DFT results

## Ga0.9Sc0.1TaO4 (space group P2/c), substitutionally disordered alloy
DFT-HSE06 results
separation between the VBM and the conduction-band edge close to wave vector (0.29, 0.49, 0.35): 5.39 eV
separation between the VBM and the conduction-band edge close to wave vector (0.12, 0, 0.36): 5.47 eV
gap from the valence-band maximum to the conduction-band edge at zone-boundary k = (0, 0.5, 0): 5.57 eV
separation between the VBM and the conduction-band edge close to wave vector (0.36, 0, −0.39): 5.64 eV

## hexagonal AgIr2Mg3Y3(0001) surface (space group P-62m), top layer Mg3Ir2, then Y3Ag
DFT-r2SCAN results
work function: 3.6 eV